crystal  space group  system  method  remark  result  observed
Al4FeLa  Pmma  (001) face, film thickness 6.9 Å  r2SCAN+SOC  -  electronic density of states near the Fermi level (within about 0.2 eV) 0.517 states/eV per atom; largest atomic spin magnetic moment 1.991 μ_B; largest orbital moment magnitude on any atom 0.049 μ_B  -
NbLaCa2O6  R3  S_O defect (next to 2 Ca, 1 La and 1 Nb), 1 in every 18 substituted  DFT-HSE06  -  calculated widest gap in the density of states around EF 4.158 eV; calculated E_LUMO − E_HOMO 4.158 eV  -
V2CoAl  I4/mmm  neutral V-on-Al antisite, 32-atom cell  DFT-r2SCAN  -  electronic density of states near the Fermi level (within about 0.4 eV) 0.789 states/eV per atom; spin polarization near EF 4.07 %; largest atomic spin magnetic moment 1.057 μ_B  -
MnSe  R-3m  Sb_Se defect (site 1 of 2), 1 in every 12 substituted  PBEsol+DMFT  not the ground state  largest lasting magnetic moment of any d shell in the paramagnetic regime 4.202 μ_B; largest instantaneous d-shell magnetic moment 4.272 μ_B  -
Hf2Co3Ge  -  (10-10) film, about 9 Å thick (on the ordered crystal's own axes)  DFT-HSE06  -  calculated energy gap 0.0 eV  -
ordered In0.375Ga0.625As  Pm  Va_Ga× defect (site 5 of 5), 32-site supercell  DFT-PBEsol  -  calculated E_LUMO − E_HOMO 0.000 eV  -
NbO  Pm-3m  -  DFT-r2SCAN  -  electronic density of states near the Fermi level (within about 0.2 eV) 0.344 states/eV per atom  -
RuCa2H6  Fm-3m  -  DFT-r2SCAN  -  lattice parameter a 7.185 Å  a = 7.24 Å (fluorite-type metal lattice, X-ray powder diffraction)